1. Co6PdPt (space group Fm-3m), (211)-oriented surface: DFT (r2SCAN) surface energy 2.3 J/m2
2. Ag2MoO5 (space group I41/a): r²SCAN+U formation energy -1.0 eV/atom